{"compound": "intermetallic YRh4Ag", "space_group": "F-43m", "method": "HSE06 hybrid DFT", "calculated band gap [eV]": 0.00}
{"compound": "magnesium chromium vanadium oxide (Mg6CrVO8)", "space_group": "P4/mmm", "method": "r²SCAN+U", "width of hyperbolic range [eV]": 0.46, "mean interband ε2 from 800 to 2500 nm": 1.2}
{"compound": "technetium phosphide (Tc2P3)", "space_group": "C2/m", "method": "r2SCAN meta-GGA", "elastic constant (C44) [GPa]": 133, "elastic constant (C55) [GPa]": 132, "elastic constant (C66) [GPa]": 181, "elastic constant (C15) [GPa]": 32.4, "elastic constant (C25) [GPa]": -14.5, "elastic constant (C35) [GPa]": 38.1}
{"compound": "intermetallic Sc8Ni2Ru", "space_group": "C2/m", "method": "r2SCAN meta-GGA", "remark": "metallic, and in good metals electrons carry most of the heat", "bulk over shear modulus": 3.01, "longitudinal sound speed [km/s]": 5.20, "transverse sound speed [km/s]": 2.50, "mean sound speed [km/s]": 2.81, "Debye temperature [K]": 310, "minimum lattice thermal conductivity [W/(m K)]": 0.78}
{"compound": "lead gallium bromide (PbGa2Br4)", "space_group": "Cmmm", "method": "r²SCAN+rVV10", "mean electron effective mass [m_e]": 0.37}
{"compound": "francium aluminum sulfide (FrAl5S8)", "space_group": "C2/m", "method": "r2SCAN meta-GGA", "energy above hull [meV/atom]": 49, "density [g/cm³]": 3.71, "formation energy with spin-orbit coupling [eV/atom]": -1.275}
{"compound": "NaLi2TlI4", "space_group": "I-42m", "method": "r²SCAN+rVV10", "quadrupole coupling size (Li) [MHz]": 0.038, "highest NQR line (Li) [MHz]": 0.019, "field gradient Vzz (Tl) [×10²¹ V/m²]": -5.63, "field gradient's asymmetry (Tl)": 0.00, "field gradient Vzz (I) [×10²¹ V/m²]": -7.19, "field gradient's asymmetry (I)": 0.48}
{"compound": "KZnBr3·2H2O", "space_group": "P21/c", "method": "r2SCAN meta-GGA", "electron mass (at 19° from the normal to the bc plane) [m_e]": 0.36, "electron mass (at 19° from c) [m_e]": 0.43, "electron mass (along b) [m_e]": 0.44}